Computed values

crystal; system; method; remark; result
clean Si(001)-2x1; "reaction GeH4(g) → GeH3* + H* (dissociative adsorption; GeH3 goes to the P atom and H to the Si atom) at the two atoms of one dimer (bare Si and bare P), surface supercell of 2.36 nm²"; RPBE//r²SCAN+rVV10; not checked against measurements; "adsorption energy before reaction (negative if bound) 0.17 eV; reaction energy (from the separated reactants to the product) -1.01 eV"
otherwise hydrogen-terminated Si(001) 2x1 surface; "reaction SiHCl3(g) → SiHCl2* + Cl* (dissociative adsorption; SiHCl2 goes to the Ge atom and Cl to the Si atom) at neighbouring atoms of two dimers in one row (bare Si and bare Ge), surface supercell of 2.36 nm²"; RPBE//r²SCAN+rVV10; not checked against measurements; "adsorption energy before reaction (negative if bound) 0.25 eV; reaction energy (from the separated reactants to the product) -1.56 eV"
dimer-reconstructed Si(100)-(2×1) surface with each dimer atom capped by one H; "etch step (*Ge)(*Si)(*SiH)SiF + HF(g) → (*Si)(*SiH)SiF2 + *GeH (HF breaking the Si-Ge back bond; Ge in place of one of the site's Si neighbours), cell area 1.18 nm²"; ωB97M-V//r²SCAN+rVV10 with a CCSD(T) cluster correction; not checked against measurements; "adsorption energy before reaction (negative if bound) -0.33 eV; reaction energy (from the separated reactants to the product) -0.61 eV"
OH-terminated α-cristobalite SiO₂(101) with 4.9 OH nm⁻² as single silanols; "reaction O-SiHMe2* + H → O-SiHMe(CH2)* + H2 (hydrogen abstraction by a radical; following O-H* + SiH2Me2 → O-SiHMe2* + H2; the grafted Si is bonded to one O of the surface), simulation cell of area 1.63 nm²"; RPBE//r²SCAN+rVV10; "not checked against measurements; no other adsorption site was searched"; adsorption energy before reaction (negative if bound) 0.06 eV
bare (1̄11) surface of monoclinic HfO₂; ligand transfer O* + BF3 → O-BF2* + F*, which hands F to a top Hf atom (originally bonded to 6 O), cell area 1.31 nm²; HSE06-D3(BJ)//r²SCAN+rVV10; not checked against measurements; "adsorption energy before reaction (negative if bound) -2.43 eV; reaction energy (from the separated reactants to the product) -2.03 eV"
stepped (0001) surface of 4H-SiC (bilayer step height), all other surface sites capped by H; "reaction NH3(g) → NH2* + H* (dissociative adsorption; NH2 goes to the Si atom and H to the C atom) at an atom of a step's edge and a top atom bonded to it (bare C and bare Si), surface supercell of 2.62 nm²"; rev-vdW-DF2//r²SCAN+rVV10; not checked against measurements; "adsorption energy before reaction (negative if bound) -1.68 eV; reaction energy (from the separated reactants to the product) -3.33 eV"
fluorinated wurtzite ZnO(101̄0) with 11.9 F/nm²; ligand transfer F* + HCOOH → HCOO* + HF, which hands HCOO to a top Zn atom (originally bonded to 4 F and 1 O), cell area 1.34 nm²; ωB97M-V//r²SCAN+rVV10; "not checked against measurements; the surface is metastable, as it has a lower form"; "adsorption energy before reaction (negative if bound) -1.12 eV; reaction energy (from the separated reactants to the separated products) -0.15 eV; reaction energy (from the separated reactants to the adsorbed products, before desorption) -0.62 eV; desorption energy of the gaseous product 0.46 eV"
β-Si₃N₄(0001) substrate with reactive-site densities of 6.0 NH₂/nm² and 6.0 NH/nm²; reaction N-H* + SiMe3(NMe2) → N-SiMe2(NMe2)* + CH4 (first ligand exchange), surface supercell of 1.50 nm²; HSE06-D3(BJ)//r²SCAN+rVV10; not checked against measurements; "adsorption energy before reaction (negative if bound) -0.62 eV; reaction energy (from the separated reactants to the separated products) -1.19 eV; reaction energy (from the separated reactants to the separated products, at the best site found) -1.25 eV; reaction energy (from the separated reactants to the adsorbed products, before desorption) -1.23 eV; desorption energy of the gaseous product 0.04 eV"
clean InN(10-10); "reaction Ga(CH3)3(g) → Ga(CH3)2* + CH3* (dissociative adsorption; Ga(CH3)2 goes to the N atom and CH3 to the In atom) at two bonded surface atoms (bare In and bare N), 1.61 nm² cell"; HSE06-D3(BJ)//r²SCAN+rVV10; not checked against measurements; "adsorption energy before reaction (negative if bound) -2.03 eV; reaction energy (from the separated reactants to the product) -2.74 eV"
5-fold site on the GaF₃(011̄2) surface; ligand transfer F* + AlCl(CH3)2 → CH3* + AlFCl(CH3), which hands CH3 to a top Ga atom (originally bonded to 5 F), cell area 2.01 nm²; RPBE//r²SCAN+rVV10; not checked against measurements; "adsorption energy before reaction (negative if bound) -1.06 eV; reaction energy (from the separated reactants to the separated products) -0.31 eV; reaction energy (from the separated reactants to the adsorbed products, before desorption) -1.03 eV; desorption energy of the gaseous product 0.71 eV"
Ge(111) with a monolayer of H (one on each outermost Ge atom); etch step (*Ge)3GeH + HBr(g) → (*Ge)2GeHBr + *GeH (HBr breaking the Ge-Ge back bond), in-plane cell area of 1.25 nm²; HSE06-D3(BJ)//r²SCAN+rVV10 with a ωB97M-V cluster correction; not checked against measurements; "adsorption energy before reaction (negative if bound) -0.15 eV; reaction energy (from the separated reactants to the product) 0.17 eV"
amorphous InGaZnO₄ with an areal OH density of 6.9 groups/nm²; "reaction O-SnBr3* + H2O → O-SnBr2(OH)* + HBr (co-reactant's ligand exchange; following O-H* + SnBr4 → O-SnBr3* + HBr; the grafted Sn is bonded to two O of the surface), surface supercell of 1.16 nm²"; HSE06-D3(BJ)//r²SCAN+rVV10; "not checked against measurements; one patch of a glass that a learned potential made"; "adsorption energy before reaction (negative if bound) -0.95 eV; reaction energy (from the separated reactants to the separated products) 1.22 eV; reaction energy (from the separated reactants to the separated products, at the best site found) 0.45 eV; reaction energy (from the separated reactants to the adsorbed products, before desorption) 0.80 eV; desorption energy of the gaseous product 0.42 eV"